ordered InP0.75Sb0.25 (Pmm2) by DFT-r2SCAN => a-axis lattice constant 4.285 Å, unit-cell edge length b 8.587 Å, c 6.059 Å
ordered Hf0.2Zr0.8Zn (P4/mmm) by optB88-vdW (remark: doubtful: it includes the strain energy of another functional's geometry) => formation energy per atom -0.27 eV/atom
ordered Sc0.5Ga0.5N(010) surface (C2/m), slab thickness = 7.7 Å by DFT-r2SCAN (remark: doubtful: the cell's symmetry or starting geometry may have kept it from a lower structure) => ionization potential (IP) 4.20 eV
InGa3Se3S (Pm), sheet, 1-layer-thick film by rVV10 => ionization potential (IP) 6.06 eV
Bi6TeO12 (R-3), P-on-O substitution (P_O) (next to 1 Te), sublattice concentration 1/24 by SevenNet-l3i5 (machine-learned potential) => ΔE_sub 3.67 eV
RbLi2SbBr6 (R-3), Cd substituting for Sb, 1 in 4 by vdW-DF3-opt2 => ΔE_sub 0.46 eV
Ca2Ni4ZnP3 (P-4m2), neutral Ni-site vacancy (V_Ni) (site 2 of 3), calculated in a cell of 30 atoms by DFT-PBEsol => density of states within about 0.4 eV of the Fermi energy 0.510 states/eV per atom
MnPt5Ni6 (Cmmm) by DFT-PBEsol => incompressibility 208 GPa
alpha-zinc orthovanadate, Ti-on-Zn substitution (Ti_Zn) (site 2 of 2), sublattice concentration 1/6 by DFT-PBEsol => ΔE_sub -2.63 eV
Y2ZnSb4 (P-4m2) by SG4 => density of states within about 0.4 eV of the Fermi energy 0.304 states/eV per atom
RbLi2BiCl6 (R-3) by BLYP+D3(BJ) (remark: doubtful: it includes the strain energy of another functional's geometry) => formation energy per atom -1.84 eV/atom
Rh2NiPtGe2 (P-4m2) by DFT-PBEsol => incompressibility 198 GPa
YScAlIn3Te6 (C2) by DFT-HSE06 (remark: doubtful: it includes the strain energy of another functional's geometry) => formation energy per atom -0.81 eV/atom
Y3Fe2Ge7 (P2/m), Sb-on-Ge substitution (Sb_Ge) (site 4 of 4), sublattice concentration 1/14 by DFT-r2SCAN => a-axis lattice constant 4.188 Å, unit-cell edge length b 4.269 Å, c 12.71 Å, doped-site bond distance d_avg, averaged over the 2 nearest neighbours 2.446 Å, relative variation of the volume per atom 2.099 %
CaHSBr(11-20) surface (P63mc), slab thickness = 10.8 Å by DFT-r2SCAN => E_vac − E_CBM 1.77 eV
Cu2SiTe4 (P-42m), Al-on-Cu substitution (Al_Cu), sublattice concentration 1/8 by BEEF-vdW (remark: doubtful: it includes the strain energy of another functional's geometry) => ΔE_sub -1.17 eV
MgSc2Au2 (P4/mbm), (100) surface, 11.5 Å film by MS-B86bl => workfunction 3.34 eV
Cd3ZnSSe3 (P3m1), Te-on-Se substitution (Te_Se) (site 2 of 3), sublattice concentration 1/12 by DFT (LDA) => calculated E_gap (HOMO-LUMO) 0.180 eV
LiCaGaF6 (P312), neutral O in an interstitial position (O_i), relative to the pure elements, supercell of 27 atoms by DFT-PBEsol => E_f 2.57 eV
Cd2HgZn5S8 (P1), neutral Zn vacancy (site 1 of 5), 32-atom cell by DFT-r2SCAN => calculated maximum bandgap in the neighbourhood of the Fermi energy 1.849 eV, calculated E_gap (HOMO-LUMO) 0.000 eV
Fe2Te (P-3m1), In-on-Fe substitution (In_Fe) (10-fold site), sublattice concentration 1/16 by BEEF-vdW => density of states within about 0.4 eV of the Fermi energy 0.881 states/eV per atom, DOS spin polarization near E_F -24.59 %, total spin moment m_s of the cell 35.97 μ_B, maximum local spin moment 2.678 μ_B
CsGaBiH (P3m1), neutral Cs-site vacancy (V_Cs), relative to the pure elements, supercell of 36 atoms by DFT-r2SCAN (remark: doubtful) => E_f 2.19 eV
YSc2Pd4In (R-3m), (10-10) surface, 4.0 Å film by DFT-PBEsol => workfunction 3.31 eV
Cs2PtF4Cl2(100) surface (I4/mmm), slab thickness = 3.5 Å by DFT (LDA) (remark: doubtful: it includes the strain energy of another functional's geometry) => surface energy per unit area 0.21 J m⁻²